Calculated properties

GaAs (gallium monoarsenide), Mg replacing Ga neighboring a H interstitial (Mg_Ga–H_i), charge 0, Cs symmetry, local vibrational mode: the 4th highest of 5, mainly a stretch of As-Mg by r2SCAN (remark: the cell may be too small) -> isotope shift of the harmonic wavenumber (²⁶Mg in place of ²⁴Mg at the defect's Mg) -10.7 cm-1
3C-carborundum, N interstitial (N_i), 3C polytype, charge -1, C1 symmetry, local vibrational mode: the 2nd highest of 2, mostly of atoms other than the defect's N by r2SCAN (remark: may lie within the host's longitudinal optical band) -> isotope shift of the harmonic wavenumber (¹⁵N in place of ¹⁴N at the defect's N) -2.3 cm-1
bixbyite diindium trioxide (space group Ia-3, No. 206), Si replacing In neighboring an O interstitial (Si_In–O_i), charge +2, C1 symmetry, local vibrational mode: the 5th highest of 5, in a phonon gap by r2SCAN (remark: its lab check passed, but had no case like this; may lie within the host's longitudinal optical band) -> isotope shift of the harmonic wavenumber (¹⁸O in place of ¹⁶O at the defect's O) -1.1 cm-1, isotope shift of the harmonic wavenumber (³⁰Si in place of ²⁸Si at the defect's Si) -0.8 cm-1
GaN (gallium mononitride), Al replacing Ga neighboring a N interstitial (Al_Ga–N_i), charge +3, C3v symmetry, local vibrational mode: the 6th highest of 6, shared by the defect's Al and N, 2-fold degenerate, in a phonon gap by r2SCAN (remark: its lab check passed, but had no case like this) -> isotope shift of the harmonic wavenumber (¹⁵N in place of ¹⁴N at the defect's N) -2.1 cm-1
ZrSiO4 (zirconium(IV) silicate) (space group I4_1/amd, No. 141), H interstitial (H_i), charge +1, C1 symmetry, local vibrational mode: the 3rd highest of 4, a bend or wag of H across its bond to O, in a phonon gap by r2SCAN (remark: its lab check passed, but had no case like this) -> isotope shift of the harmonic wavenumber (¹⁸O in place of ¹⁶O at an O 1.00 Å from the defect's H) -4.4 cm-1
zinc-blende GaP (space group F-43m), Si on Ga's site next to Si on Ga's site, charge +1, C2v symmetry, local vibrational mode: the 3rd highest of 6, shared by the defect's Si and Si by r2SCAN (remark: a nearby empty level may soften the modes too much) -> isotope shift of the harmonic wavenumber (³⁰Si in place of ²⁸Si at both of the defect's Si) -8.1 cm-1
monoclinic hafnium(IV) oxide (space group P2_1/c, No. 14), W replacing Hf neighboring a H interstitial (W_Hf–H_i), charge 0, C1 symmetry, local vibrational mode: the highest of 3, mainly a stretch of W-H by r2SCAN -> isotope shift of the harmonic wavenumber (D in place of the defect's H) -625.7 cm-1, harmonic H/D wavenumber ratio (D in place of the defect's H) 1.409
monoclinic ZrO2 (space group P21/c), Ca on Zr's site next to N on O's site, charge +1, at a 3-fold site of O, C1 symmetry, local vibrational mode: the only one, mainly a stretch of O-N by r2SCAN (remark: its lab check passed, but had no case like this) -> isotope shift of the harmonic wavenumber (¹⁵N in place of ¹⁴N at the defect's N) -26.1 cm-1, isotope shift of the harmonic wavenumber (¹⁸O in place of ¹⁶O at an O 1.25 Å from the defect's N) -36.4 cm-1
InP (indium monophosphide), Mg replacing In neighboring P on the In site (Mg_In–P_In), charge +1, Cs symmetry, local vibrational mode: the 8th highest of 12 found about its light atoms, in a phonon gap by r2SCAN (remark: its lab check passed, but had no case like this; further local modes may be missing) -> isotope shift of the harmonic wavenumber (²⁶Mg in place of ²⁴Mg at the defect's Mg) -2.1 cm-1
hexagonal lanthanum sesquioxide, F replacing O neighboring Si replacing La (F_O–Si_La), charge 0, at a 4-fold site of O, C1 but nearly Cs symmetry, local vibrational mode: the 2nd highest of 2 by r2SCAN (remark: its lab check passed, but had no case like this) -> isotope shift of the harmonic wavenumber (³⁰Si in place of ²⁸Si at the defect's Si) -8.8 cm-1
diamond-cubic Ge (space group Fd-3m), Si on Ge's site next to interstitial Li, at the measured lattice, charge +1, C2v symmetry, local vibrational mode: the 2nd highest of 6 by r2SCAN -> isotope shift of the harmonic wavenumber (³⁰Si in place of ²⁸Si at the defect's Si) -11.3 cm-1
2H-tungsten(IV) sulfide, W vacancy defect neighboring a H interstitial (Vac_W–H_i), 2H polytype, at the measured lattice, charge -1, Cs symmetry, local vibrational mode: the 2nd highest of 3, a bend or wag of H across its bond to S by r2SCAN (remark: the ground state's spin is unsure) -> isotope shift of the harmonic wavenumber (D in place of the defect's H) -197.1 cm-1, harmonic H/D wavenumber ratio (D in place of the defect's H) 1.384, isotope shift of the harmonic wavenumber (³⁴S in place of ³²S at an S 1.35 Å from the defect's H) -0.7 cm-1
hafnon (hafnium(IV) silicate), B replacing Si neighboring an O vacancy defect (B_Si–Vac_O), charge 0, Cs symmetry, local vibrational mode: the highest of 2 by r2SCAN (remark: its lab check passed, but had no case like this) -> isotope shift of the harmonic wavenumber (¹⁰B in place of ¹¹B at the defect's B) 42.1 cm-1, isotope shift of the harmonic wavenumber (¹⁸O in place of ¹⁶O at an O 1.39 Å from the defect's B) -8.6 cm-1